Simulation summary

Formula & System & Theory & Result \\
\hline
Y/Nb co-substituted Pca2₁ HfO2 (Y on 6.25% of cation sites, Nb on 6.25% of cation sites) & epitaxially strained to the (001) plane of the polar phase at 0% biaxial strain, in its own lowest-energy orientation, single Hf28Y2Nb2O64 SQS & r2SCAN+rVV10 & Bader charge of Y (average) 2.25 e; Bader charge of Hf (average) 2.73 e; Bader charge of Nb (average) 2.88 e; Bader charge of O (average) -1.35 e \\
yttrium and phosphorus co-doped HfO2, monoclinic P21/c polymorph, 3.12% and 3.12% of cation sites respectively & zero pressure, one Hf30YPO64 SQS & r2SCAN+rVV10 & Bader charge of Y (average) 2.24 e; Bader charge of Hf (average) 2.72 e; Bader charge of P (average) 3.86 e; Bader charge of O (average) -1.37 e \\